Calculated properties

## V3Ru2Ga2 (R-3m)
PET-OMAD-S (machine-learned potential) results
remark: without LO-TO splitting
top zone-centre optical mode: 298 cm^-1

## Pt8Ag (I4/mmm)
EAM (force field) results
remark: without LO-TO splitting
top zone-centre optical mode: 160 cm^-1

## YScPt (P-62m)
PBEsol results
remark: without LO-TO splitting
top zone-centre optical mode: 268 cm^-1

## BaMnAs2O8 (C2/m)
PBEsol results
remark: not the ground state; without LO-TO splitting
top zone-centre optical mode: 882 cm^-1

## Zr6C2O (Pnnm)
PBEsol results
remark: without LO-TO splitting
top zone-centre optical mode: 563 cm^-1

## Ba2TaO4 (I4/mmm)
PBEsol results
remark: without LO-TO splitting
top zone-centre optical mode: 558 cm^-1

## CuSbSe (Pnma)
MACE-MPA-0 (machine-learned potential) results
remark: without LO-TO splitting
top zone-centre optical mode: 192 cm^-1

## Y6Au5Sn (Cmmm)
PET-OMat-S (machine-learned potential) results
remark: without LO-TO splitting
top zone-centre optical mode: 165 cm^-1

## RhCu4Al5 (P4/m)
PET-MAD-S 1.6 (machine-learned potential) results
remark: without LO-TO splitting
top zone-centre optical mode: 351 cm^-1

## TaRuRhGa (I-4m2)
PET-OMAD-S (machine-learned potential) results
remark: without LO-TO splitting
top zone-centre optical mode: 216 cm^-1

## LaAu2Ag2 (I4/mmm)
PET-OMAD-S (machine-learned potential) results
remark: without LO-TO splitting
top zone-centre optical mode: 152 cm^-1

## Ba4Mg5Y (P4/mmm)
PBEsol results
remark: without LO-TO splitting
top zone-centre optical mode: 189 cm^-1

## Mn3Ni (P63/mmc)
PET-OMat-S (machine-learned potential) results
remark: without LO-TO splitting
top zone-centre optical mode: 293 cm^-1

## Sc2Mn2CSi2 (I4/mmm)
PET-OMat-S (machine-learned potential) results
remark: without LO-TO splitting
top zone-centre optical mode: 624 cm^-1

## Ge3Te4 (R-3m)
rVV10 results
remark: without LO-TO splitting
top zone-centre optical mode: 181 cm^-1

## Sr5MgIn4 (P4/mmm)
PET-OMat-S (machine-learned potential) results
remark: doubtful: it relaxed to a cell whose proportions differ from the given one's by over 8%; without LO-TO splitting
top zone-centre optical mode: 156 cm^-1

## SrMn2F6 (P-31m)
PET-OMat-S (machine-learned potential) results
remark: without LO-TO splitting
top zone-centre optical mode: 401 cm^-1

## Cs2Zn2STe2 (C2/m)
PET-OMat-S (machine-learned potential) results
remark: without LO-TO splitting
top zone-centre optical mode: 323 cm^-1

## LuLaO2 (R-3m)
PBEsol results
remark: without LO-TO splitting
top zone-centre optical mode: 437 cm^-1

## CoAu5In4 (Cm)
PBEsol results
remark: without LO-TO splitting
top zone-centre optical mode: 199 cm^-1

## Be2SnGeP4 (I-4)
SevenNet-l3i5+D3(BJ) (machine-learned potential) results
remark: without LO-TO splitting
top zone-centre optical mode: 595 cm^-1

## W4Ni3 (Cm)
PBEsol results
remark: without LO-TO splitting
top zone-centre optical mode: 250 cm^-1

## CaCu2Ge (P63/mmc)
PBEsol results
remark: without LO-TO splitting
top zone-centre optical mode: 241 cm^-1

## ScIr2Ga4 (R-3m)
PET-MAD-S 1.6 (machine-learned potential) results
remark: without LO-TO splitting
top zone-centre optical mode: 255 cm^-1

## YScMn2CSi2 (Cm)
PET-OMat-S (machine-learned potential) results
remark: without LO-TO splitting
top zone-centre optical mode: 719 cm^-1

## Ca2Zn3Ge (Pmc21)
PBEsol results
remark: without LO-TO splitting
top zone-centre optical mode: 222 cm^-1

## Co2PdNi (P-6m2)
PBEsol results
remark: without LO-TO splitting
top zone-centre optical mode: 293 cm^-1

## Fe2Co2Pd (I4/mmm)
PBEsol results
remark: without LO-TO splitting
top zone-centre optical mode: 298 cm^-1

## Sc3Rh2Al (P4/mmm)
PBEsol results
remark: without LO-TO splitting
top zone-centre optical mode: 311 cm^-1

## In3Ga2As3Sb2 (Imm2)
PET-MAD-S 1.6 (machine-learned potential) results
remark: without LO-TO splitting
top zone-centre optical mode: 243 cm^-1

## Nb2VW (Fm-3m)
PET-OMat-S (machine-learned potential) results
remark: without LO-TO splitting
top zone-centre optical mode: 238 cm^-1

## HgSbTeI (Cm)
PET-OMat-S (machine-learned potential) results
remark: without LO-TO splitting
top zone-centre optical mode: 169 cm^-1